DFT results

Q: What does SCAN give for trigonal ordered HfSe$_{0.75}$Te$_{1.25}$ (space group No. 156) (remark: doubtful: it includes the strain energy of another functional's geometry)?
A: The E$_{f}$ is -1.1 eV atom⁻¹.

Task: estimate the GGA-PBEsol result for a neutral missing arsenic atom (site 1 of 2) in monoclinic ordered GaP$_{0.4}$As$_{0.6}$ (space group No. 8) (30-atom supercell, referenced to the pure elements).
Answer: E$_{form}$ 3.3 eV

Task: estimate the r²SCAN result for titanium on the scandium site in trigonal ScVBr$_{6}$ (space group No. 162) (1 in every 6 substituted) (remark: doubtful: it includes the strain energy of another functional's geometry).
Answer: substitutional energy 1.4 eV

Q: What does GGA-PBEsol give for Sr3Cd2InAl6Sb3 (space group P31m)?
A: The theoretical density is 4.594 g/cm^3, the average nearest-neighbor distance ⟨d$_{NN}$⟩ is 2.801 Å, the lattice parameter along the a axis is 7.644 Å, the unit-cell edge length c is 8.069 Å, the mean interatomic distance between indium and its 4 nearest neighbouring atoms is 2.706 Å and the mean interatomic distance between cadmium and its 4 nearest neighbouring atoms is 2.653 Å.

Task: estimate the r2SCAN+rVV10 result for orthorhombic Fe$_{3}$CoPdNi(010) surface (space group No. 38) (5.3 Å thin film).
Answer: work function 4.7 eV

Task: estimate the LDA result for tetragonal Pt$_{2}$CuAl (space group No. 123).
Answer: D(E) averaged from about 0.4 eV below to about 0.4 eV above E$_{F}$ 0.204 states/eV per atom

Q: What does GGA-PBEsol give for selenium on the bromine site in monoclinic ordered ThNBr$_{0.5}$Cl$_{0.5}$ (space group No. 11) (1 in every 4 substituted)?
A: The substitutional energy is 2.1 eV.

Q: What does GGA-PBE give for Sb substituting for Mg in InGaMgO4 (space group R3m) (1 in 4)?
A: The calculated maximum bandgap in the neighbourhood of the Fermi energy is 0.736 eV and the calculated E$_{LUMO}$ − E$_{HOMO}$ is 0.000 eV.

In experiments on GaAs (F-43m), the density is 5.31 g/cm³ (cubic, 298 K).
Q: What does GGA-PBEsol give for zinc-blende GaAs (space group F-43m) (remark: doubtful)?
A: The theoretical density is 5.214 g/cm^3.

Task: estimate the rev-vdW-DF2 result for a sheet of CrBr3 (space group R-3) (2 layers).
Answer: electron affinity 4.9 eV

Q: What does PET-OMAD-S (machine-learned potential) give for the (11-20) surface of InGaS3 (space group R3c) (9.5 Å film)?
A: The surface energy is 0.4 J/m².

Q: What does PW91 give for a thin film exposing the (110) face of LiZnP (slab thickness of about 14 Å)?
A: The electron affinity is 3.0 eV.